The (102) surface of Cd4Te2SeS (I-42m) (ending in Cd4Te2SeS over Cd4Te2SeS, from the bulk band edges) was studied in r2SCAN+rVV10, where its valence band maximum below the vacuum level equals 5.7 eV. Within r2SCAN with HSE06 band edges, a Fe-for-Be substitution (Fe(Be)) in wurtzite beryllium telluride is found to have a donor level (0/+1) above E_v of 0.19 eV, a donor level (0/+1) below E_c of 2.73 eV, an acceptor level (-1/0) above E_v of 1.61 eV and an acceptor level (-1/0) below E_c of 1.31 eV. a (101)-oriented ZrFe2Si2 surface (I4/mmm, No. 139) (outermost layer Si, subsurface Fe) was studied in r2SCAN, where its perpendicular relaxation of the outermost silicon atoms away from the slab's central plane equals -0.06 Å. Fe(i) diffusion in β-silicon nitride (neutral, unpaired electrons: 2) was studied in r2SCAN (remark: this method missed its lab check), where its diffusion barrier along [0 0 1] equals 0.37 eV. The (110) face of molybdenum tetraphosphide (MoP4) (C2/c, No. 15) (outermost layer 2 P, subsurface P) was studied in r2SCAN, where its E_vac − E_F equals 5.3 eV. Within r2SCAN, a (11-1)-oriented LiCaMgSiN3 surface (C2/m, No. 12) (outermost layer CaN, subsurface LiMg) is found to have an unoccupied surface-state position below the conduction band edge of 1.63 eV and an average surface stress (f_xx + f_yy)/2 (positive in tension) of 1.5 N/m. Within r2SCAN+rVV10, a (102)-oriented CuAuAl2Te4 surface (I-4, No. 82) (outermost layer CuAuAl2Te3, subsurface Te, from the bulk band edges) is found to have a valence band maximum below the vacuum level of 5.2 eV. Within r2SCAN, the (201) surface of Nd2Ni2In (P4/mbm) (ending in Ni over Nd) is found to have a perpendicular relaxation of the outermost nickel atoms away from the slab's central plane of -0.34 Å. Within HSE06, the Mg–Be complex (Mg(Ga)–Be(i)) in wurtzite gallium nitride (P6_3mc, No. 186) is found to have a binding energy E_b (> 0 is attractive) for Mg(Ga)^{-1} + Be(i)^{+2} → (Mg(Ga)–Be(i))^{+1} of 1.27 eV. A random alloy of HfZrCuSb3 (P-4m2) was studied in r2SCAN, where its average volume per atom equals 22 Å³ per atom. A neutral missing C atom (v(C)) in LiH2C5O4 (P-1, No. 2) (2i site at (0.25, 0.43, 0.88), C-rich conditions) was studied in r2SCAN, where its defect formation energy (no ionic relaxation) equals 8.05 eV and its net moment change equals 0.0 μB. Within HSE06, the (100) surface of Bi14Mo5O36 (C2) (ending in BiO over O, from the bulk band edges) is found to have a CBM depth below vacuum of 3.1 eV. Interstitial Li in β-K2CO3 (C2/c) was studied in r2SCAN with HSE06 band edges (remark: further charges may be stable), where its donor level (0/+1) above E_v equals 4.98 eV and its donor level (0/+1) below E_c equals 0.81 eV. Si vacancy in La3AgSiS7 (P63) was studied in r2SCAN with HSE06 band edges (remark: further charges may be stable), where its transition level (-4/-2) above E_v equals 2.02 eV and its transition level (-4/-2) below E_c equals 0.78 eV. a (100)-oriented Mg3NF3 surface (Pm-3m, No. 221) (outermost layer Mg2NF, subsurface MgF2, from the bulk band edges) was studied in HSE06, where its CBM depth below vacuum equals 0.4 eV. Within r2SCAN, a (001)-oriented chalcopyrite magnesium germanium phosphide surface (outermost layer half a layer of P, subsurface MgGe) is found to have a perpendicular relaxation of the outermost phosphorus atoms away from the slab's central plane of 0.08 Å.